Compound & Space group & Theory & Mean ε2 over 800–2500 nm (interband only, no Drude term) \\
\hline
Hf1 In3 Zr2 & Cmmm, No. 65 & r2SCAN meta-GGA & 18 \\
Ba1 Os2 Si2 & Fddd, No. 70 & r2SCAN meta-GGA & 18 \\
B2 Ca1 Fe1 Ru1 & I-4m2, No. 119 & r2SCAN meta-GGA & 24 \\
Au1 Nb2 Ni2 & P4/mbm, No. 127 & r2SCAN meta-GGA & 35 \\
Ag3 Br6 I2 Th1 & C2/m, No. 12 & r²SCAN+rVV10 & 2.3 \\
Ga1 Mg2 Pt1 & P63/mmc, No. 194 & r2SCAN meta-GGA & 14 \\
Ga10 Ni1 Y2 & I4/mmm, No. 139 & r2SCAN meta-GGA & 43 \\
C1 Nb1 Ti2 & R-3m, No. 166 & r2SCAN meta-GGA & 34 \\
La2CuSi & Amm2 & r2SCAN meta-GGA & 34 \\
Bi3 Ca2 O2 Sc4 & I4/mmm, No. 139 & r2SCAN meta-GGA & 13 \\
As1 Pu2 S1 & R-3m, No. 166 & r2SCAN meta-GGA & 20 \\
Al3 Pd3 Y2 Zr1 & Amm2, No. 38 & r2SCAN meta-GGA & 26 \\
Co1 Fe4 V5 & P4/mmm, No. 123 & r2SCAN meta-GGA & 43 \\
PdO2 & P42/mnm & r2SCAN meta-GGA & 4.0 \\
Co4 Ir1 Rh1 & Immm, No. 71 & r2SCAN meta-GGA & 47 \\
Hf7 Sc1 Zr2 & Cmmm, No. 65 & r2SCAN meta-GGA & 40 \\
Ba2MgReN4 & P21/m & r2SCAN meta-GGA & 4.2 \\
Mo1 P1 & Pnma, No. 62 & r2SCAN meta-GGA & 34 \\
Al2 Hf1 Mo2 & P4/mbm, No. 127 & r2SCAN meta-GGA & 16 \\
Ag1 Ni4 Pt5 & P4/mmm, No. 123 & r2SCAN meta-GGA & 47 \\
As1 La1 Rh1 & I41md, No. 109 & r2SCAN meta-GGA & 20 \\
Co2 Sn1 Ti1 & P63/mmc, No. 194 & r2SCAN meta-GGA & 21 \\
In3 Pt2 Sc1 Ti2 & Amm2, No. 38 & r2SCAN meta-GGA & 42 \\
La2Ir4Ge3Sb & P-4m2 & r2SCAN meta-GGA & 32 \\
Co2FeGe & P4/mmm & r2SCAN meta-GGA & 24 \\
C2 In1 Ti4 & R-3m, No. 166 & r2SCAN meta-GGA & 28 \\
Al1 La2 Pt6 & P-3m1, No. 164 & r2SCAN meta-GGA & 29 \\
As1 Ca1 Rh1 & P-62m, No. 189 & r2SCAN meta-GGA & 19 \\
As2 Ca1 Ni1 Rh1 & I-4m2, No. 119 & r2SCAN meta-GGA & 25 \\
Sc3RuCu2 & P4/mmm & r2SCAN meta-GGA & 19 \\
Ir2 Y4 Zn1 & R-3m, No. 166 & r2SCAN meta-GGA & 24 \\
ordered Sc2PdIn0.5Ga0.5 & R-3m, No. 166 & r2SCAN meta-GGA & 10 \\